formula; theory; remark; result
Ti3Mo on amorphous SiO2; r2SCAN with HSE06 band edges; "a learned potential made the glass; doubtful"; ΦBp 5.372 eV
tetragonal Nb₃B₂(100) deposited on tetragonal BaAu₂O₄(101); r2SCAN+rVV10; this method failed a lab check: work of separation; work per unit area to separate the interface into two free surfaces 5.22 J m-2